## Hf₂ScB₆ (space group #162), W(Hf), 1-in-12 replacement
OFR2 results
remark: doubtful
optical reflectivity at a wavelength of 589 nm: 48.18 %
k (589 nm): 2.485

## LaSbO4 (space group C2/c)
HSE06+BSE results
optical reflectivity at a wavelength of 589 nm: 11.32 %
index of refraction n for 589 nm light: 2.014

## TaTi3Pt2Al6 (space group P3m1)
DFT (PBEsol) results
optical reflectivity at a wavelength of 589 nm: 55.71 %
index of refraction n for 589 nm light: 3.043
k (589 nm): 3.337
index of refraction n for 193 nm light: 1.570
k (193 nm): 2.534

## VZrB₄ (space group #191), Nb(Zr), 1-in-4 replacement
DFT (PBEsol) results
optical reflectivity at a wavelength of 589 nm: 46.94 %
index of refraction n for 589 nm light: 2.518
k (589 nm): 2.570
index of refraction n for 193 nm light: 2.184
k (193 nm): 1.716

## GeSiN₂O (space group #9), Ga(Si), 16.7% Ga doping
DFT (PBEsol) results
optical reflectivity at a wavelength of 589 nm: 9.540 %
index of refraction n for 589 nm light: 1.890
k (589 nm): 0.072
index of refraction n for 193 nm light: 2.259
k (193 nm): 0.649

## Sn₂S₂TeSe (space group #26)
r2SCAN+D3(BJ) results
optical reflectivity at a wavelength of 589 nm: 32.37 %
index of refraction n for 589 nm light: 3.451
k (589 nm): 0.775
index of refraction n for 193 nm light: 1.688
k (193 nm): 2.538

## CuInAl (space group #46)
DFT (PBEsol) results
optical reflectivity at a wavelength of 589 nm: 79.87 %
k (589 nm): 6.212
index of refraction n for 193 nm light: 0.457
k (193 nm): 2.033

## Ge₄SeTe₃ (space group #6)
r2SCAN meta-GGA results
optical reflectivity at a wavelength of 589 nm: 68.01 %
index of refraction n for 589 nm light: 4.089
k (589 nm): 5.024
index of refraction n for 193 nm light: 1.418
k (193 nm): 2.041

## SnAu₅ (space group #12)
DFT (PBEsol) results
optical reflectivity at a wavelength of 589 nm: 74.08 %
k (193 nm): 1.819

## WSrF₆ (space group #5)
r2SCAN meta-GGA results
optical reflectivity at a wavelength of 589 nm: 4.186 %
index of refraction n for 589 nm light: 1.514
k (589 nm): 0.001
index of refraction n for 193 nm light: 2.027
k (193 nm): 0.048

## AlGa₂YN₄ (space group #25)
HSE06+BSE results
optical reflectivity at a wavelength of 589 nm: 18.96 %
index of refraction n for 589 nm light: 2.543

## VNbTaN₃ (space group #156), C(N) (next to 3 Nb and 3 Ta), 8.33% C doping
HLE17 results
optical reflectivity at a wavelength of 589 nm: 44.64 %
index of refraction n for 589 nm light: 3.868
k (589 nm): 2.062
index of refraction n for 193 nm light: 2.057
k (193 nm): 2.678

## Ga₂AgInS₄ (space group #87)
r2SCAN meta-GGA results
optical reflectivity at a wavelength of 589 nm: 23.77 %
index of refraction n for 193 nm light: 2.018
lowest photon energy hν with α ≥ 10 μm⁻¹: 1.482 eV

## TaNb3SeS11 (space group Pm)
rev-vdW-DF2 results
optical reflectivity at a wavelength of 589 nm: 45.70 %
index of refraction n for 589 nm light: 4.322
k (589 nm): 1.874
index of refraction n for 193 nm light: 1.498
k (193 nm): 2.240

## L21-AlNi₂Ti
r2SCAN meta-GGA results
optical reflectivity at a wavelength of 589 nm: 47.20 %
index of refraction n for 589 nm light: 3.982
k (589 nm): 2.313
index of refraction n for 193 nm light: 1.465
k (193 nm): 1.962

## SnCu₂SeTe₂ (space group #36)
DFT (PBEsol) results
optical reflectivity at a wavelength of 589 nm: 35.12 %
index of refraction n for 589 nm light: 3.122
k (589 nm): 1.502
index of refraction n for 193 nm light: 1.572
k (193 nm): 2.361